Computed values

Compound	Space group	Functional	Remark	Alloy formation enthalpy from the R3m parent compounds ScTi$_{3}$Co$_{8}$ and ScTi$_{3}$Ni$_{8}$ [meV per atom]
ScTi$_{3}$Co$_{2}$Ni$_{6}$	Cm, No. 8	r²SCAN	doubtful: the cells may be in different spin or electronic states, so their differences needn't come from the stated change	4.147
ScTi$_{3}$Co$_{4}$Ni$_{4}$	Cm, No. 8	SOGGA	doubtful: it includes the strain energy of another functional's geometry	31.66